When Ir at the Σ19 (116)[1-10] symmetric tilt grain boundary in bcc Mo (most stable site, one solute atom per 0.61 nm²) is calculated with r2SCAN, the smallest Ir-Mo spacing around the Ir solute is 2.44 Å, the Bader charge on the Ir solute atom is -1.27 e and the Voronoi volume of the Ir solute is 16.0 Å³.